Calculated properties

Formula & System & Method & Remark & Arrhenius activation energy E$_{a}$ with the adsorbed state as initial state, T = 250 °C [eV] & log k (base 10, k in s⁻¹) for the surface reaction from the adsorbed state at 250 °C & log10 of the reverse rate constant in s⁻¹ at 250 °C & log10 of the reactive sticking probability at 250 °C \\
\hline
a-SiO$_{2}$ (4.1 OH/nm²) & reaction C2H3O2* + H2O → AcOH + OH* at a full inhibitor layer of acetic acid (bound by AcOH + OH* → C2H3O2* + H2O; 3.4 per nm²), 10 Pa gas pressure, 1.45 nm² cell & transition-state theory on HSE06-D3(BJ)//r2SCAN+rVV10 & r2SCAN+rVV10 missed its lab check on layers' densities and losses; one patch of a glass that a learned potential made; the saddle covers only part of the step; the slab has a lower form & 0.48 & 7.0 & 6.6 & -5.0 \\